Calculations on Sc2Mn2Co15 [R-3m] with DFT (r2SCAN) yield a J_s of 1.55 T and a P(E_F) of -50 %.
With r²SCAN+U, we obtain for Rb4CeAc3O8 [R-3m] a J_s of 0.035 T.
With DFT (r2SCAN), we obtain for Pb3Cu3(PO4)4 [C2/c] a J_s of 0.033 T.
Calculations on SrBiPtO6 [P312] with DFT (r2SCAN) yield a J_s of 0.086 T and a P(E_F) of -99 %.